According to r2SCAN+rVV10, amorphous Se-Ge-S (27 at.% Ge and 23 at.% S, balance Se) (remark: a learned potential made the glass; this method failed its lab check; its conductivities tend to be low) has a Allen-Feldman thermal conductivity at 300 K of 0.142 W/(m K) and a thermal diffusivity at 300 K of 0.112 mm²/s.